zinc-blende FeN [F-43m], (110) surface, 5.9 Å film by r2SCAN (remark: doubtful) -> E_surf 1.73 J/m2
Zr2TiPtSi4 [Pm], niobium-on-zirconium substitution (Nb_Zr) (15-fold site), Nb doping level: 25% by PBEsol -> mean density of states in a window of roughly ±0.4 eV centred on E_F 0.531 states/eV per atom
InGaPAs [Pm], (010) surface, 6.1 Å film by PBEsol -> E_vac − E_VBM 5.22 eV
TiBi2AlO6 [R-3], (11-20) slab, 11.1 Å slab by r2SCAN -> calculated VBM–CBM gap 1.55 eV
cubic strontium difluoride [Fm-3m] by WC (remark: doubtful: it includes the strain energy of another functional's geometry) -> formation energy per atom -3.94 eV per atom; vs measured: formation enthalpy = -1217 kJ/mol (fluorite)
YSc4In2N7 [Cm], neutral Sc vacancy (site 4 of 4), 28-atom cell by PBE (remark: doubtful: the moment doesn't fit the electron count, so bands are partly filled on this k-mesh) -> total magnetic moment per cell 1.258 Bohr magnetons, largest atomic spin magnetic moment 0.278 Bohr magnetons
brucite (MgH2O2), atomically thin sheet, 5 monolayers by PBEsol+D3 -> E_vac − E_VBM 4.39 eV
Hf2ZrS5Te [Cm] by LDA (remark: doubtful) -> mean density of states in a window of roughly ±0.2 eV centred on E_F 0.113 states/eV per atom
FeNiB2, film with its surfaces parallel to the (010) planes, thickness ≈ 7 Å, indices referred to the ordered cell, Co substituted for the outermost Fe by r2SCAN (remark: doubtful) -> WF 4.87 eV
niobium monophosphide [I4_1md], neutral niobium vacancy defect (v_Nb), +1% biaxial (001) strain, 36-atom supercell, P-rich conditions by AM05 (remark: doubtful: it includes the strain energy of another functional's geometry) -> ΔE_f 2.68 eV
WNi4 [I4/m], (110) slab, 8.0 Å slab by SevenNet-0 (machine-learned potential) -> E_surf 2.28 J/m2
Al3GaO6 [Cm], neutral aluminum vacancy defect (v_Al) (site 2 of 3), 30 atoms per supercell, pure elements as reference by PBEsol -> ΔE_f 12.40 eV
GaAlN2 [Cm], phosphorus-on-nitrogen substitution (P_N) (site 2 of 6), substituted fraction x = 1/12 by HSE06@PBE -> calculated largest gap near E_F 2.756 eV, calculated HOMO-LUMO energy gap ΔE_HL 2.756 eV
β-carborundum, neutral carbon vacancy defect (v_C), C-rich environment, 54 atoms per supercell by PET-OMat-S (machine-learned potential) -> ΔE_f 3.50 eV
IrCoPd2As2 [Pmn2_1], nickel-on-palladium substitution (Ni_Pd) (13-fold site), Ni doping level: 25% by PBE -> unit-cell parameter a 3.766 Å, b-axis length 6.532 Å, unit-cell edge length c 7.078 Å, mean distance between the dopant and its 13 nearest neighbours 2.835 Å, change in cell volume per atom -2.297 %
Mg2SnGeO6 [R3], Sb substituting for Sn, 1 in 4 by PBE -> total magnetic moment per cell 0.924 Bohr magnetons, largest atomic spin magnetic moment 0.208 Bohr magnetons
3R-MoSe2 [R3m], sheet, 1 layer by HSE06@PBE -> EA 3.47 eV
Mg2ZnO3 [P-3m1] by PBEsol -> average volume per atom 9.5 Å^3/atom
Hf2Ge [I4/mcm], neutral hafnium vacancy defect (v_Hf), 24-atom supercell by revPBE -> mean density of states in a window of roughly ±0.4 eV centred on E_F 0.641 states/eV per atom
Ti2InC MAX phase, cadmium-on-indium substitution (Cd_In), substituted fraction x = 1/8 by PBEsol -> substitutional energy 0.57 eV
NiPt [C2/m], (100) slab, 4.4 Å slab by PBE -> E_surf 1.66 J/m2
KLiZnS2 [I-4m2], (100) surface, 3.9 Å film by PET-OMAD-S (machine-learned potential) -> E_surf 0.38 J/m2
Sc4InN5 [I4/mmm], (110) slab, 6.8 Å slab by PBEsol -> EA 2.93 eV
bcc columbium, (111) slab, 7.6 Å slab by rev-vdW-DF2 -> calculated VBM–CBM gap 0.00 eV; vs measured: bulk Nb (Im-3m): band gap = 0 eV (a metal, no gap)
tin(II) oxide [Pmn2_1], atomically thin sheet, layer count 1 by PBE+D3(BJ) -> EA 2.85 eV; vs measured: SnO (P4/nmm): electron affinity = 3.8 eV (printed film about 4 nm thick, UPS)
ZrTiSeSO4, atomically thin sheet by HSEsol (remark: doubtful) -> EA 4.65 eV
Ba2SrPt3Sb3 [R32], (10-10) slab, 4.5 Å slab by r2SCAN (remark: doubtful) -> mean density of states in a window of roughly ±0.2 eV centred on E_F 0.198 states/eV per atom
strontium boride [Pm-3m], (311) slab, 5.0 Å slab by HSE06 -> EA 3.13 eV
WMoSi4 [Cmmm], (010) slab, 15.6 Å slab by BLYP (remark: doubtful: it includes the strain energy of another functional's geometry) -> E_surf 1.58 J/m2
LaAuAl3 [I4mm], (100) slab, 4.4 Å slab by vdW-DF-cx -> mean density of states in a window of roughly ±0.2 eV centred on E_F 0.598 states/eV per atom
NbWSe4 [Cm], atomically thin sheet, layer count 1 by r2SCAN+SOC (remark: doubtful: it includes the strain energy of another functional's geometry) -> formation energy per atom -0.75 eV per atom
Hf2TiVN4 [P2/m] by HSE06 -> largest atomic spin magnetic moment 1.850 Bohr magnetons